Crystal & Method & Change in entropy from reactants to products at 298 K and 1 bar [J/(mol K)] & ΔZPE of reaction [kJ mol⁻¹] \\
\hline
gas-phase oxidative addition Ir(EtCp) + H2 → IrH2(EtCp) & ωB97X-D3(BJ) & -135.7 & 18.7 \\